Simulation summary

aluminum selenide (AlSe) (space group R3m), (0001)-oriented surface
functional: r2SCAN+rVV10
surface energy: 0.12 J m⁻²

silver ruthenium oxide (Ag4Ru4O13) (space group P2/c), (1 1 0)-oriented surface
functional: DFT (r2SCAN)
surface energy: 0.84 J m⁻²

thallium copper vanadium selenide (Tl2CuVSe4) (space group Fddd), (0 1 1)-oriented surface
functional: r2SCAN+rVV10
surface energy: 0.27 J m⁻²

calcium scandium hafnium nitride (CaScHf2N4) (space group R-3m), (01-18)-oriented surface
functional: DFT (r2SCAN)
surface energy: 1.35 J m⁻²

Zn26SnTe27 (space group P3m1), (01-11) surface
functional: r2SCAN+rVV10
surface energy: 0.46 J m⁻²

thallium yttrium oxide (Tl3YO6) (space group Ia-3), (3 3 2)-oriented surface
functional: DFT (r2SCAN)
surface energy: 0.85 J m⁻²

(2 1 1) In2ZnSiP4 surface (space group I-42m)
functional: r2SCAN+rVV10
surface energy: 1.01 J m⁻²

Cs2GaReN4 (space group I-4), (100) surface
functional: r2SCAN+rVV10
surface energy: 0.74 J m⁻²

Ca4SnS5 (space group C2/m), (31-2) surface
functional: DFT (r2SCAN)
surface energy: 0.42 J m⁻²

(0 1 1) intermetallic WMo2Ni3Pd3 surface (space group Ama2), no spin
functional: DFT (r2SCAN)
surface energy: 2.62 J m⁻²

(1 0 0) intermetallic Er2Pt9Ga3 surface (space group C2/c)
functional: DFT (r2SCAN)
surface energy: 1.58 J m⁻²

(1 0 -2) CrMn2SbO6 surface (space group P21)
functional: r2SCAN+U
surface energy: 1.11 J m⁻²

(1 0 0) MoSiO5 surface (space group P212121)
functional: r2SCAN+U+rVV10
surface energy: 1.08 J m⁻²

titanium tantalum lead boride (TiTa3PbB4) (space group Immm), (0 0 1)-oriented surface
functional: DFT (r2SCAN)
surface energy: 0.32 J m⁻²

(1 0 0) VCsTeO6 surface (space group Ima2)
functional: DFT (r2SCAN)
surface energy: 0.91 J m⁻²

(1 0 0) half-Heusler PtScSb surface
functional: r2SCAN+rVV10
surface energy: 1.63 J m⁻²

(1 0 -1) Zn24Se6S17 surface (space group Pm)
functional: DFT (r2SCAN)
remark: may be polar
surface energy: 0.59 J m⁻²

K2In2GeSe6 (space group Cc), (100) surface
functional: r2SCAN+rVV10
remark: may be polar
surface energy: 0.42 J m⁻²

(3 1 -2) intermetallic Fe3Pd8 surface (space group C2/m)
functional: DFT (r2SCAN)
surface energy: 1.59 J m⁻²

(0 0 1) Ni22Ge7Se4 surface (space group Amm2)
functional: r2SCAN+rVV10
surface energy: 0.17 J m⁻²

lutetium scandium tungsten nitride (LuSc5WN8) (space group Immm), (1 0 3)-oriented surface
functional: DFT (r2SCAN)
surface energy: 1.96 J m⁻²

barium protactinium oxide (Ba2Pa2O7) (space group Fd-3m), (1 1 1)-oriented surface
functional: DFT (r2SCAN)
remark: may be polar
surface energy: 1.05 J m⁻²

(01-12) intermetallic Pt3AgSn4 surface (space group P-3m1)
functional: DFT (r2SCAN)
surface energy: 0.91 J m⁻²

(0 0 1) Hf10La6KSe6S20 surface (space group C2/m)
functional: DFT (r2SCAN)
surface energy: 0.10 J m⁻²